At the HISS level, an O vacancy near the interface, SiO<sub>2</sub> on Si<sub>3</sub>N<sub>4</sub> (interface 2, depth 5.2 Å into a-SiO<sub>2</sub>, 2 silicon neighbors) (remark: one site in one model; shallow levels aren't counted) shows a q(E<sub>F</sub> = E<sub>VBM</sub>), a-Si<sub>3</sub>N<sub>4</sub> of 2 e and a q(E<sub>F</sub> = E<sub>CBM</sub>), a-Si<sub>3</sub>N<sub>4</sub> of 0.00 e.